Calculated properties

Compound & Space group & Case & Functional & Remark & m$_e$* [m_e] & measured \\
\hline
ordered Zn$_{0.5}$Cd$_{0.5}$CO$_3$ & R32 & superlattice with 2/2 periodicity & PBE+D3(BJ) & - & 0.71 & - \\
SnCl$_4$ & P2/c & - & PBE+D3(BJ) & - & 0.76 & - \\
ZrBr$_2$Cl$_2$ & P2 & superlattice with 2/2 periodicity & PBE+D3(BJ) & doubtful & 3.08 & - \\
BaSrHfSnO$_6$ & F$\bar{4}$3m & superlattice with 1/1 periodicity & DFT (r2SCAN) & - & 0.37 & - \\
CeHfO$_4$ & P4/nmm & superlattice with 2/2 periodicity & DFT-PBE & doubtful & 6.22 & - \\
ordered NaBiS$_{1.5}$Te$_{0.5}$ & Cm & - & DFT-PBE & - & 0.22 & - \\
ordered MoS$_{0.5}$Se$_{1.5}$ & P3m1 & - & PBE+D3(BJ) & - & 0.55 & - \\
Al$_3$Ga$_3$P$_4$As$_2$ & Cm & superlattice with 1/1 periodicity & PBEsol+D3(BJ) & doubtful & 0.28 & - \\
cubic LaAlO$_3$ & Pm$\bar{3}$m & - & TPSS & - & 0.49 & - \\
Sc$_2$InN$_3$ & Immm & - & DFT-PBEsol & - & 0.41 & - \\
In$_3$Ga$_3$P$_5$As & Cm & superlattice with 1/1 periodicity & DFT-PBE & - & 0.07 & - \\
Cd$_4$Zn$_2$Se$_3$S$_3$ & Pc & superlattice with 2/2 periodicity & PBE+D3(BJ) & - & 0.10 & - \\
cubic BaTiO3 & Pm-3m & - & GLLB-SC & - & 0.77 & BaTiO3 (P4mm): electron mass 6.5 m_e \\
HfCl$_4$ & P2/c & - & PBE+D3(BJ) & - & 2.66 & - \\
ordered Ba$_{0.5}$Sr$_{0.5}$Cl$_2$ & P4/mmm & superlattice with 1/1 periodicity & DFT (LDA) & - & 0.37 & - \\
Al3PAs2 & I-4m2 & - & DFT-PBE & doubtful & 0.33 & - \\
HCdOBr & P63mc & - & DFT-PBE & - & 0.25 & - \\
defect chalcopyrite CdAl$_2$S$_4$ & - & - & DFT-PBE & - & 0.26 & - \\
HgZnSiSe2S2 & C2 & 1 + 1 superlattice & DFT-PBEsol & - & 0.17 & - \\
CuAu-ordered Ga2PAs & P-4m2 & - & DFT-PBEsol & - & 0.07 & - \\
K2TeCl6 & Fm-3m & - & DFT (LDA) & - & 0.43 & - \\
AlGaN2 & P-6m2 & 1 + 1 superlattice & DFT-PBEsol & - & 0.21 & - \\
ScGaInN$_3$ & Pc & superlattice with 2/2 periodicity & AM05 & - & 0.22 & - \\
ZrCl4 & P2/c & - & vdW-DF-cx & doubtful & 2.90 & - \\